{"compound": "cubic boron arsenide (110)", "method": "r2SCAN", "ionization potential (IP) [eV]": 5.28}
{"compound": "pyroxene-type BiGaO3 (010)", "method": "r2SCAN", "ionization potential (IP) [eV]": 4.88}
{"compound": "Ca2TiReO6", "space_group": "P-1", "system": "(110) surface", "method": "r2SCAN", "ionization potential (IP) [eV]": 2.79}
{"compound": "NiCoMnMo4B7N7SeS7Cl6 (0001)", "space_group": "P-3, no. 147", "method": "r2SCAN+rVV10", "ionization potential (IP) [eV]": 5.94}
{"compound": "calcium metasilicate (110)", "space_group": "C2/c, no. 15", "method": "r2SCAN", "ionization potential (IP) [eV]": 6.39}
{"compound": "Be4Ni3Al5O16 (beryllium nickel aluminum oxide)", "space_group": "C2/m, no. 12", "system": "(111)-oriented surface", "method": "r2SCAN", "ionization potential (IP) [eV]": 5.92}
{"compound": "Bi2Mg9Te6", "space_group": "I213", "system": "(100) surface", "method": "r2SCAN+rVV10", "ionization potential (IP) [eV]": 5.63}
{"compound": "bismuth tantalate (010)", "space_group": "Pnna, no. 52", "method": "r2SCAN", "ionization potential (IP) [eV]": 5.59}
{"compound": "TlZr3F13 (thallium zirconium fluoride)", "space_group": "P-3m1, no. 164", "system": "(0001)-oriented surface", "method": "r2SCAN+rVV10", "ionization potential (IP) [eV]": 6.96}
{"compound": "Mg2NF (0001)", "space_group": "R-3m, no. 166", "method": "r2SCAN", "ionization potential (IP) [eV]": 4.17}
{"compound": "CaZn3Fe8O16 (calcium zinc iron oxide)", "space_group": "C2, no. 5", "system": "(100)-oriented surface", "method": "r2SCAN+U", "ionization potential (IP) [eV]": 4.76}
{"compound": "LaMoN3", "space_group": "Pna21", "system": "(100) surface", "method": "r2SCAN", "ionization potential (IP) [eV]": 5.57}